First-principles data

When the band of the symmetric B-Cl stretch of Cl bonded to B and Ru (mixed with the Ru-B stretch of B bonded to two Cl and three Ru; one mode per cell) at the reacting site after the step BCl3 → BCl2* + Cl* on bare Ru(0001) (1.0 nm² cell) is calculated with DFT-PBEsol (remark: the product may have lower forms), the average length of the stretching bonds is 1.876 Å.
When an O vacancy with Mg in place of Hf beside it near the interface of amorphous HfO2 on amorphous SiO2 (at a depth of 1.2 Å in amorphous HfO$_2$ from interface 1) is calculated with DFT-HSE06 (remark: one site in one model), the total spin moment in charge state -2 is 0.00 Bohr magnetons.
When the reaction H2* → 2 H* on Al-terminated RuAl(100) precovered with 14.9 Al per nm² (1.07 nm² cell) is calculated with rev-vdW-DF2 (remark: this method missed its lab check on clean surfaces' barriers; the layer is metastable), the barrier height from the adsorbed reactant to the transition state is 0.64 eV, the reverse activation barrier from the separately adsorbed products is 0.90 eV, the transition-state energy referenced to the vapour-phase reactant is 0.58 eV and the ΔE$_{TS}$ relative to the clean surface (gas-phase reference for both) is -0.22 eV.
When an ordered monolayer of the sulfonic acid C8H18O3S (R-SO3H → RSO3* + ½ H2, R = octyl) on adsorbate-free Au(111) surface (3.92 molecules/nm², 2 per cell) is calculated with optB88-vdW on rev-vdW-DF2 geometries (remark: not checked against measurements; noisy by about 0.05 eV; without the herringbone reconstruction), the bare-surface work function Φ$_0$ is 5.51 eV.